[PBE+U] bismuth titanium vanadium oxide Bi2Ti2V2O11 (P1, #1): heat of formation = -2.6 eV per atom